First-principles data

fluorinated m-ZrO2(-111) with 18.0 F/nm², reaction Zr* + 4 F* + 4 Sn(acac)2(g) → Zr vacancy + Zr(acac)4(g) + 4 SnF(acac)(g) at a top Zr atom (originally bonded to 6 F; already out on the surface, 6.4 Å from its lattice site), in a rebuilt form of the surface, 1.33 nm² cell by rev-vdW-DF2//r²SCAN+rVV10 (remark: r2SCAN+rVV10 missed its lab check on which materials etch; the surface has many rebuilt forms, and lower ones may exist; the surface is metastable, as it has a lower form) -> overall reaction energy per atom removed 1.40 eV
(10-14) surface of MnCl2, reaction Mn* + 2 Cl* + 2 CH3SH(g) → Mn vacancy + Mn(SCH3)2(g) + 2 HCl(g) at a top Mn atom (originally bonded to 5 Cl), 1.58 nm² cell by r²SCAN+rVV10 (remark: this method missed its lab check on which materials etch) -> overall reaction energy per atom removed 4.29 eV
GaF3(01-12) with one added GaF3 unit, reaction Ga* + 3 F* + 3 HCOOH(g) → Ga(HCOO)3(g) + 3 HF(g) at the added Ga atom (originally bonded to 6 F), 2.01 nm² cell by r²SCAN+rVV10 (remark: this method missed its lab check on which materials etch) -> overall reaction energy per atom removed 2.27 eV
InF3(01-12), reaction In* + 3 F* + H2O(g) → In vacancy + InF2(OH)(g) + HF(g) at a top In atom (originally bonded to 6 F), 1.17 nm² cell by rev-vdW-DF2//r²SCAN+rVV10 (remark: r2SCAN+rVV10 missed its lab check on which materials etch) -> overall reaction energy per atom removed 4.50 eV
SnF4(s) in I4/mmm, etch reaction SnF4(s) + C2H6(g) → SnF3(C2H5)(g) + HF(g) by ωB97M-V//r²SCAN+rVV10 (remark: only r2SCAN+rVV10 has a lab check's verdict) -> overall reaction energy per atom removed 2.18 eV
(111) surface of SrF2, reaction Sr* + 2 F* + CO(g) → Sr vacancy + SrF2(CO)(g) at a top Sr atom (originally bonded to 7 F), 1.29 nm² cell by ωB97M-V//r²SCAN+rVV10 (remark: not checked against measurements) -> overall reaction energy per atom removed 6.60 eV
bare NiO(100), reaction Ni* + 2 HCl(g) + 2 PMe3(g) → Ni vacancy holding 2 H + NiCl2(PMe3)2(g) at a top Ni atom (originally bonded to 5 O), 1.38 nm² cell by HSE06-D3(BJ)//r²SCAN+rVV10 (remark: not checked against measurements; another spin state is close in energy) -> overall reaction energy per atom removed -2.30 eV
β-PbF2(111) surface, reaction Pb* + 2 F* + 2 Si(CH3)3(OCH3)(g) → Pb vacancy + Pb(OCH3)2(g) + 2 SiF(CH3)3(g) at a top Pb atom (originally bonded to 7 F), 1.35 nm² cell by rev-vdW-DF2//r²SCAN+rVV10 (remark: r2SCAN+rVV10 missed its lab check on which materials etch; may include a rearrangement of the surface; the vacancy's form may be peculiar to r2SCAN+rVV10) -> overall reaction energy per atom removed 3.24 eV
LaCl3(s) in P63/m, etch reaction LaCl3(s) + 2 HNMe2(g) → LaCl(NMe2)2(g) + 2 HCl(g) by r²SCAN+rVV10 -> overall reaction energy per atom removed 6.25 eV
ScF3(100) at its fivefold site, reaction Sc* + 3 F* + NH3(g) → Sc vacancy + ScF2(NH2)(g) + HF(g) at a top Sc atom (originally bonded to 5 F), 1.62 nm² cell by rev-vdW-DF2//r²SCAN+rVV10 (remark: r2SCAN+rVV10 missed its lab check on which materials etch; includes a rearrangement of the surface; the vacancy's form may be peculiar to r2SCAN+rVV10) -> overall reaction energy per atom removed 6.29 eV
F-terminated bixbyite In2O3(111) (3.4 F nm⁻²), reaction In* + 3 F* + 3 Htfac(g) → In vacancy + In(tfac)3(g) + 3 HF(g) (tfac = trifluoroacetylacetonate) at a top In atom (originally bonded to 3 O and 3 F), 1.78 nm² cell by ωB97M-V//r²SCAN+rVV10 (remark: r2SCAN+rVV10 missed its lab check on which materials etch) -> overall reaction energy per atom removed 4.72 eV
(010) surface of YF3, reaction Y* + 3 F* + 3 H(Me2amd)(g) → Y vacancy + Y(Me2amd)3(g) + 3 HF(g) (Me2amd = N,N'-dimethylacetamidinate) at a top Y atom (originally bonded to 8 F), 1.66 nm² cell by HSE06-D3(BJ)//r²SCAN+rVV10 (remark: r2SCAN+rVV10 missed its lab check on which materials etch) -> overall reaction energy per atom removed 6.84 eV